Within r2SCAN+rVV10 with HSE06 band edges + a polaron self-interaction correction, Sc at the Mg position in ordered Mg$_{0.75}$Cd$_{0.25}$Te in P$\bar{4}$3m (chemically ordered alloy, growth conditions giving the lowest formation energy, Δμ(Sc) = -2.06 eV, Δμ(Mg) = -1.02 eV with respect to elemental Sc and Mg) (remark: not checked against measurements) is found to have a defect formation energy ΔH$_D$,q (q = 0, E$_F$ = E$_V$) of 1.27 eV.
Within HSE06, tetragonal (P42/nmc) ZrO$_2$ co-doped with 6.25 at.% Sr and 12.5 at.% Ta (cation basis) (unstressed, disorder represented by a single Zr$_{26}$Ta$_4$Sr$_2$O$_{64}$ quasirandom cell) (remark: not checked against measurements; the tetragonal cell is distorted, and is tetragonal only on average) is found to have a minimum pseudocubic lattice parameter of 5.098 Å, a second-longest pseudocubic lattice parameter of 5.123 Å and a maximum pseudocubic lattice parameter of 5.339 Å.
the aqueous conversion of [Ce(C3H5O3)(H2O)7]²⁺ (tricapped trigonal prismatic, doublet, ligand bound by 1 alcohol OH and 1 carboxyl O, protonated at coordinated alcohol O) to [Ce(C3H5O3)(H2O)8]²⁺ (capped square antiprismatic, doublet, ligand bound by 1 carboxyl O, protonated at alcohol O) (balanced by liquid water; ligand, in any protonation state: L-lactate) was studied in PBE0-D3(BJ)/SMD//B3LYP-D4 with no outer waters (remark: not checked against measurements), where its standard Gibbs energy difference (products − reactants) at 25 °C equals 8.3 kJ/mol.
Within HSE06, a defect pair of Ti at the Zr position and a vacant O site in monoclinic ZrO$_2$ in P2$_1$/c (charge -1, spin 1/2, on the O site with 3 Zr at a mean 2.09 Å, about C1 symmetry, nucleus: O with 3 Zr at 2.12 to 2.26 Å and 1 Ti at 2.18 Å, 2.18 Å from the atom with the most spin) (remark: the sign means little, as η is near 1) is found to have a quadrupolar coupling constant χ of oxygen-17 of 0.77 MHz and a η$_{EFG}$ of 0.97.
Within r2SCAN+rVV10, zinc blende GaN with Mg on 18.8% of the cation sites and compensating vacancies on 6.25% of the N sites (stress-free, one quasi-random Ga39Mg9N45 cell) is found to have a mean atomic charge of Ga from Bader analysis of 1.61 e, a mean atomic charge of Mg from Bader analysis of 1.67 e and a mean atomic charge of N from Bader analysis of -1.73 e.
C on Si's site next to P on Si's site in 4H-SiC in P63mc (on the quasi-cubic site of Si and the quasi-cubic site of Si, net spin 0 μB at charge +1 and 1 μB at charge 0) was studied in HSE06 + one-dimensional multiphonon theory (remark: one charge is never the lowest (negative U); from an extrapolated curve; other routes probably dominate; such values missed their lab check badly, and real capture can be far faster), where its direct nonradiative multiphonon electron capture cross section at T = 300 K, initial charge state +1 equals 2e-19 cm², its direct nonradiative multiphonon electron capture cross section at T = 150 K, initial charge state +1 equals 4.1e-23 cm², its direct nonradiative multiphonon electron capture cross section at T = 450 K, initial charge state +1 equals 6.2e-18 cm², its electron capture coefficient C$_n$ at 300 K by direct multiphonon capture, initial charge state +1 equals 3.9e-12 cm³/s and its E$_σ$ for electron capture near 300 K, initial charge state q = +1 equals 0.26 eV.
Within HSE06, V_O with 2 added H near the a-HfO$_2$/a-SiO$_2$ interface (a-SiO$_2$ side of interface 1, d = 5.5 Å) (remark: one site in one model; not checked against measurements) is found to have a reaction energy of passivation with H$_2$ as the atomic reservoir, E$_F$ at midgap of amorphous HfO$_2$ (negative if exothermic) of 0.26 eV.
Within r2SCAN+rVV10, the band of the bend of CH bonded to two C and Hf (mixed with the C-C stretch of CH bonded to two C and Hf; the 4th highest in wavenumber of 6 such; 4 modes per cell) at the reacting site before the step O-Hf(C5H5)2Cl* + H2O → O-Hf(C5H5)2(OH)* + HCl (earlier: HfCp2Cl2 binds at O-H and loses Cl as HCl) on OH-terminated α-cristobalite SiO$_2$(101) with 4.9 single Si-OH groups per nm² (cell area 1.6 nm²) (remark: such values missed their lab check in r2SCAN+rVV10) is found to have a ν̃_harm of the band's lowest-wavenumber component of 1028 cm^-1, an upper end of the band's harmonic frequency range of 1043 cm^-1, a harmonic IR band position for out-of-plane polarization of 1043 cm^-1 and a band position (harmonic, electric vector parallel to the surface) of 1033 cm^-1.
Within LDA + Kubo-Greenwood on PBEsol geometries, randomly placed Ag atoms on Al sites in NiAl in Pm-3m (6.1 per 100 lattice sites, or 12% of the Al sites, atoms at rest, averaged over directions) is found to have a residual (zero-temperature) resistivity of 10.1 uOhm cm and a specific residual resistivity of the defects ρ$_0$/c of 1.6 μΩ cm per % of sites.
Within DD-PBE0 on HSE06 geometries, Ti at the Hf position in ferroelectric orthorhombic HfO$_2$ (charge -1, spin 1/2, about C1 symmetry, nucleus: O with 2 Hf at 2.02 to 2.10 Å and 1 Ti at 2.10 Å, 2.1 Å from the atom with the most spin) (remark: the electron may be partly the host's own) is found to have a ¹⁷O hyperfine coupling (A$_{xx}$ + A$_{yy}$ + A$_{zz}$)/3 of 2.92 MHz, a ¹⁷O dipolar hyperfine coupling T (A∥ = a$_{iso}$ + 2T) of -1.42 MHz, a quadrupolar coupling constant χ of oxygen-17 of 1.51 MHz and a ∫(ρ↑ − ρ↓) dV over the atom's Voronoi cell of 0.008 electrons.
Within r2SCAN, Cr at the Zn position in zinc-blende ZnS (lowest formation energy configuration for each q) (remark: not checked against measurements) is found to have a defect relaxation volume in charge state -1 at E$_F$ = E$_{VBM}$ of 3.0 Å^3, a trace of the relaxation volume tensor for q = -1, E$_F$ at the CBM of -6.3 Å^3, a strain derivative of the defect formation energy, dE_f/dε, for biaxial tension in the (001) plane, q = -1, E$_F$ at the VBM of -12 meV/% and a ∂E$_{form}$/∂ε for [110] uniaxial loading with free lateral relaxation, tensile strain positive, charge -1, Fermi energy at the VBM of -6 meV/%.
Nb_Mo in MoSi$_2$(10$\bar{1}$1) (hexagonal, Si termination, site depth 2.4 Å) was studied in rev-vdW-DF2, where its height h of Nb above the top atoms of the bare surface equals -2.32 Å, its Nb displacement from the ideal lattice site equals 0.06 Å, its Nb–Si nearest-neighbour distance equals 2.54 Å, its Nb–Mo nearest-neighbour distance equals 3.12 Å, its Bader net atomic charge Q(Nb) equals 0.76 e and its maximum host-atom displacement equals 0.10 Å.
Within PBEsol, grain boundary diffusion of Pb along the Σ5 (310)[001] symmetric tilt grain boundary in fcc Rh (remark: the same calculation in r2SCAN missed its lab check) is found to have a ΔE$_{seg}$ (reference: most stable solute site in bulk Rh, negative = segregation favored) of -1.15 eV.
One impact of a neutral 50 eV Ar atom on Si(100)-(2×1), with one Cl on each dimer atom (incident at 30° from the normal, on a line that passes 1.19 Å from Cl 1.9 Å above the top and 1.03 Å from Si 1.2 Å below the top, slab at 0 K, at the moment of the greatest force on the projectile) was studied in r2SCAN (remark: not checked against measurements; one trajectory, not a mean), where its potential energy relative to the slab at rest and the projectile at infinity equals 12.44 eV.
Within r2SCAN, a Zn atom (bonded to 4 O; 3.87 Å from the defect) at an O vacancy (charge +2; the missing O was bonded to 1 Ga and 2 Zn; nearest metals Zn at 1.8 Å, Ga at 1.9 Å, Zn at 2.2 Å, Ga at 3.1 Å and Zn at 3.4 Å) in amorphous Ga-Zn oxide (Ga:Zn = 1:2) (remark: not checked against measurements; a learned potential made the glass; includes a lasting rearrangement of the glass; without the cell's charged background, about 0.2 eV higher per unit of positive charge; with the core hole its sign may differ) is found to have a Zn 1s XPS binding energy shift (initial-state approximation) referenced to the mean of all Zn sites in the defect-free film of 0.14 eV and an initial-state ΔBE(Zn 1s) vs. the same atom without the defect of 0.06 eV.
Within HSE06, Ga at the Ti position in rutile TiO$_2$ in P4$_2$/mnm (total spin moment of 2 μB in the +1 charge state and 1 μB in the 0 charge state) (remark: depends on the cell's size; the host itself traps this carrier about as well) is found to have an ε(0/+) − E$_v$ of 0.29 eV and an E$_c$ − ε(0/+) of 3.13 eV.
Within r2SCAN, the perfect fcc lattice of copper (uniaxial tension normal to (001) at 0 K, lateral lattice fixed, no shear, minimal cell (slip suppressed)) is found to have a mean lateral stress σ$_{lat}$ at the normal-stress peak, tension positive of 14.9 GPa.
A defect pair of Cl at the Te position and P at the Te position in ZnTe (zinc telluride) in F$\bar{4}$3m (charge 0, Cs symmetry, local vibrational mode: the highest of 9, mainly a stretch of Zn-P) was studied in HSE06 at r2SCAN's lattice, where its ω$_{harm}$ (64-site cell, 1 k-point) equals 374 cm^-1.
the reaction Ni(CH3N(CH3)CH2C(CH3)O)* → Ni* + CH3N(CH3)CH2C(CH3)O* on Al-terminated Ni2Al3(10-11) was studied in harmonic transition-state theory on RPBE//rev-vdW-DF2 (remark: the saddle has no imaginary mode on a rigid slab; a lower minimum than the products' lies just after the saddle; an earlier saddle may be higher), where its log10 of the site-normalized backward rate constant in s⁻¹ at unit coverages, 300 °C equals 1.9.
Within HSE06 ΔSCF on r2SCAN geometries, Cl on Se's site next to Ta on W's site in 2H-WSe2 in P63/mmc (2H polytype, at the measured lattice, charge 0, atom: Ta with 1 Cl at 2.50 Å and 5 Se at 2.54 to 2.56 Å, part of the defect) (remark: such values missed their lab check, which had only other elements; the frozen core may make Ta's shifts 10 to 20% too large) is found to have a Ta 4f core-level binding energy shift relative to substitutional Ta on the W site in charge state -1 of 0.69 eV.
carbon substituted on an Si site at the coincidence interface of tetragonal MoSi$_2$(110) with TiN(001) (areal solute density 1/1.06 nm⁻², commensurate 6:12 surface cells, θ = 1.7°, ε(TiN) = 2.7%, -3.8%) was studied in RPBE (remark: the same calculation in r2SCAN missed its lab check; an idealized interface, with no sites tried inside the TiN), where its Δ(2γ_int) per solute atom in the Rice-Wang model, solute on the TiN fracture surface (negative = embrittling) equals 1.77 eV.
Within G0W0@ωB97X-D3(BJ)//ωB97X-D3(BJ), gaseous TiCl3(OtBu) (name: (tert-butoxo)trichlorotitanium) (remark: not checked against measurements) is found to have a BE of occupied level 7 (levels counted from the highest, degeneracies grouped) of 13.3 eV, a BE of occupied level 8 (levels counted from the highest, degeneracies grouped) of 13.5 eV, a BE of occupied level 9 (levels counted from the highest, degeneracies grouped) of 13.8 eV, a BE of occupied level 10 (levels counted from the highest, degeneracies grouped) of 14.2 eV, a BE of occupied level 11 (levels counted from the highest, degeneracies grouped) of 14.8 eV and a BE of occupied level 12 (levels counted from the highest, degeneracies grouped) of 16.2 eV.
Within HSE06 on r2SCAN geometries, an O atom (bonded to 2 Ga and 1 Zn; 3.41 Å from the defect) at an O vacancy (charge 0; the missing O was bonded to 1 Ga and 3 Zn; nearest metals Zn at 1.4 Å, Ga at 1.6 Å, Zn at 2.4 Å, Zn at 2.6 Å and Zn at 3.3 Å) in amorphous oxide with a metal composition of In:Ga:Zn = 1:3:6 (remark: such values missed their lab check; a learned potential made the glass; includes a lasting rearrangement of the glass) is found to have an oxygen-17 quadrupolar coupling C_Q of 5.65 MHz.
a Si vacancy near the interface of SiO$_2$ on the (1$\bar{1}$00) face of 4H-SiC (interface 1, site 1.0 Å inside 4H-SiC, with 3 C and 1 O nearest neighbours bonded) was studied in HSE06 (remark: one site in one model; the defect moves or rebonds away from this site; this method missed its lab check), where its A$_{iso}$(C$\bar{1}$3) at the site of maximum spin density, q = -1 equals 139.7 MHz.
An O atom (bonded to 3 In and 1 Zn; 3.81 Å from the defect) at an O vacancy with one H 3.5 Å away (charge -1; as H on metal; the missing O was bonded to 1 Ga and 3 Zn; the metals nearest to the vacant site are Zn at 1.5 Å, Ga at 1.7 Å, Zn at 2.0 Å, In at 3.3 Å and Ga at 3.5 Å) in amorphous oxide with a metal composition of In:Ga:Zn = 3:2:1 was studied in r2SCAN (remark: such values missed their lab check; a learned potential made the glass; metals trap two of the electrons, and in HSE06 such forms are almost never as stable as charge +1), where its oxygen-17 quadrupolar coupling C_Q equals 3.44 MHz and its quadrupolar asymmetry equals 0.84.
The band of the symmetric C-H stretch of CH3 bonded to Al (one mode per cell) at the reacting site after the step AlMe3 → AlMe2* + Me* on bare Mo(110) (1.1 nm² cell) was studied in PBEsol (remark: the product may have lower forms), where its ⟨d⟩ of the stretching bonds equals 1.104 Å.
A defect pair of Li at the Zn position and a vacant Zn site in zinc-blende ZnSe in F$\bar{4}$3m (q = -1) was studied in r2SCAN (remark: such values missed their lab check, which had only other elements), where its initial-state E$_B$(defective) − E$_B$(pristine) for Zn 2p, averaged over 2 atoms 4.4 Å from the defect center equals -0.52 eV, its initial-state E$_B$(defective) − E$_B$(pristine) for Zn 2p, averaged over 2 atoms 5.1 Å from the defect center equals -0.46 eV, its initial-state E$_B$(defective) − E$_B$(pristine) for Zn 2p, averaged over 2 atoms 5.2 Å from the defect center equals -0.16 eV and its initial-state Zn 2p core-level binding energy shift relative to the pristine crystal for an atom 6.3 Å from the defect center equals 0.35 eV.
Within RPBE on r2SCAN geometries, Fe migration by the vacancy mechanism in W in Pm-3n (on W's site, paired with a vacancy of W) is found to have a Fe magnetic moment at the saddle point of 1.76 μB.
Atomic S_ads on the (0001) face of Ru in P6$_3$/mmc (S at a mid-terrace fcc site, coordinated to 3 terrace Ru atoms, one S every 8.1 Å along the step direction, B-type step (close-packed, triangular microfacet), unreconstructed stepped (01$\bar{1}$9) surface with alternating A/B steps and terraces averaging 10.5 Å wide) was studied in PBEsol (remark: converged only to about 0.04 eV), where its work-function shift Δφ with respect to the clean surface equals 0.03 eV.
Within r2SCAN, an O atom (bonded to 2 In and 1 Ga; 3.19 Å from the defect) at an O vacancy (charge +2; the missing O was bonded to 3 In; nearest metals In at 2.2 Å, In at 2.3 Å, In at 2.4 Å, Ga at 3.6 Å and Ga at 3.8 Å) in amorphous In-Ga oxide (In:Ga = 3:1) (remark: such values missed their lab check; a learned potential made the glass; includes a lasting rearrangement of the glass) is found to have an oxygen-17 quadrupolar coupling C_Q of 4.78 MHz and a quadrupolar asymmetry of 0.29.
A C atom (in C9H17HfN2; bonded to H, 2 C and Hf; one of 5 alike) of reacted HfCp(NMe2)3 (split into C9H17HfN2 (on Al and N) and C2H6N (on Al)) on bare, unpassivated (10$\bar{1}$0) AlN (at a coverage of 0.59/nm²) was studied in PBEsol ΔSCF on r2SCAN+rVV10 geometries (remark: not checked against measurements; other products may be lower), where its C 1s core-level shift (CLS) referenced to the C atom with H, 2 C and Hf neighbors in an isolated HfCp(NMe2)3 molecule equals 0.13 eV.
Within HSE06 on r2SCAN geometries, an O atom (bonded to 3 In and 1 Ga at 1.94 to 2.32 Å) in non-crystalline In-Ga oxide of metal composition In:Ga = 2:1 (defect-free quenched configuration #6) (remark: such values missed their lab check; a learned potential made the glass) is found to have an oxygen-17 quadrupolar coupling C_Q of -2.74 MHz.